Computed values

We ran r2SCAN meta-GGA on Ta4Co5As5 in I-4 and found that its energy of formation is -0.44 eV per atom.